Computed values

[hybrid DFT (HSE06)] A15 V3Pd in Pm-3n: density of states within about 0.4 eV of the Fermi level = 0.903 states/eV per atom, shear modulus (Hill average) = 96.24 GPa, Young's modulus (Hill average) = 252.5 GPa, elastic constant C11 = 395.9 GPa, elastic constant C12 = 137.3 GPa, elastic constant C44 = 78.88 GPa
[PET-OMAD-S (machine-learned potential)] tetragonal IrRh2Pt in P4/mmm: bulk modulus = 308 GPa
[r2SCAN+rVV10] Bi4Si3O12 in I-43d, W substituting for Bi, 1 in 8 (remark: doubtful: the result may have an error that comes from the set-up or the analysis): largest spin moment on one atom = 1.562 μB
[DFT (r2SCAN)] cubic EuHg in Pm-3m, neutral Hg-on-Eu antisite defect, 32-atom cell (remark: doubtful): density of states within about 0.4 eV of the Fermi level = 2.072 states/eV per atom
[rVV10] monoclinic TaOCl2Br in C2/m, S at the Cl position (2-fold site), 1 in 12: net spin moment of the cell = 1 μB, largest spin moment on one atom = 0.668 μB
[r2SCAN+rVV10] hexagonal TaFeGe in P63mc, Mo at the Ta position, 1 in 12: density of states within about 0.4 eV of the Fermi level = 0.466 states/eV per atom, spin polarisation near the Fermi level = -33.97 %, net spin moment of the cell = 18.61 μB, largest spin moment on one atom = 1.931 μB
[DFT (r2SCAN)] rhombohedral Ga7Al7O12F2 in R-3, far pair: shortest distance between the two F atoms = 4.428 Å
[DFT (PBEsol)] rhombohedral MgNi4O8 in R-3m: lattice constant a = 5.644 Å, lattice constant c = 14.59 Å
[SOGGA] rhombohedral Co3PdNi3 in R3, neutral Pd-on-Co antisite defect, 28-atom cell: density of states within about 0.4 eV of the Fermi level = 1.175 states/eV per atom, spin polarisation near the Fermi level = -65.73 %, net spin moment of the cell = 28.31 μB, largest spin moment on one atom = 1.769 μB
[mTASK] BaO6Cl2 in Fdd2, S substituting for Cl, 1 in 8: net spin moment of the cell = 1.007 μB, largest spin moment on one atom = 0.237 μB
[SevenNet-0 (machine-learned potential)] hexagonal GdNiAl in P-62m: shear modulus (Hill average) = 21.99 GPa, Young's modulus (Hill average) = 61.08 GPa, elastic constant C11 = 118.1 GPa, elastic constant C12 = 70.89 GPa, elastic constant C13 = 84.90 GPa, elastic constant C33 = 107.2 GPa
[hybrid DFT (HSE06)] Hf3Ta3Zr2V in R3 (remark: doubtful: it includes the strain energy of another functional's geometry): energy of formation = 0.1 eV per atom
[DFT (r2SCAN)] (001) monoclinic VP4 surface in C2/m, 9.8 Å film: work function = 5.3 eV
[DFT (PBEsol)] Ta5WAl2C4 in P-3m1: density of states within about 0.4 eV of the Fermi level = 0.310 states/eV per atom
[PET-OMat-S (machine-learned potential)] (100) orthorhombic BaSrAu4 surface in Immm, 9.5 Å film: surface energy = 0.6 J/m²
[DFT (LDA)] Sr2Ni3 in Immm, (100) surface, 6.3 Å film: density of states within about 0.2 eV of the Fermi level = 1.233 states/eV per atom
[hybrid DFT (HSE06)] hexagonal ZrNiGa in P-62m, Y at the Zr position, 1 in 9: density of states within about 0.4 eV of the Fermi level = 0.271 states/eV per atom
[DFT (PBEsol)] cubic Mg2YAg in F-43m, neutral Ag-site vacancy, 32-atom cell: density of states within about 0.4 eV of the Fermi level = 0.593 states/eV per atom
[DFT (r2SCAN)] orthorhombic Ta3W3Mo2 in Amm2, Sc at the Ta position (next to 2 Mo, 2 Ta and 4 W), 1 in 12: lattice constant a = 4.535 Å, lattice constant b = 9.072 Å, lattice constant c = 6.422 Å, mean distance from the doped site to its 8 nearest neighbours = 2.809 Å, change in volume per atom = 0.372 %
[PET-OMAD-S+D3(BJ) (machine-learned potential)] (010) monoclinic BeCuGaSe3 surface in Cm, 5.7 Å film: surface energy = 0.8 J/m²
[DFT (PBEsol)] monoclinic Hf3TiO8 in Pm, La at the Hf position (site 3 of 3), 1 in 12: calculated widest gap near the Fermi level = 2.478 eV, calculated gap between filled and empty levels = 0.000 eV
[DFT (r2SCAN)] BaAuGe, (11-20) film, about 9 Å thick (on the ordered crystal's own axes): density of states within about 0.2 eV of the Fermi level = 0.953 states/eV per atom
[EAM (force field)] monoclinic FePt2Ni6 in C2/m: bulk modulus = 183 GPa
[hybrid DFT (HSE06)] (001) tetragonal ScW surface in P4/nmm, 15.0 Å film: calculated band gap = 0.0 eV